Computed values

| Crystal | Symmetry | Case | Theory | Lattice constant a [Å] | Lattice constant c [Å] | Density [g/cm³] | Mean distance to the nearest neighbour [Å] | Shortest distance from Ti to its first shell of neighbours [Å] | Longest distance from Ti to its first shell of neighbours [Å] | experiment |
|---|---|---|---|---|---|---|---|---|---|---|
| Al1 Ti3 | P63/mmc | +1% biaxial strain in the (11-20) plane | r2SCAN | 5.779 | 4.677 | 4.226 | 2.813 | 2.801 | 2.968 | unstrained Al1 Ti3 (α2, D0_19, P63/mmc): a = 5.782, c = 4.629 Å; unstrained Al1 Ti3 (α2, DO19, P63/mmc): density 4.3 g/cm³ |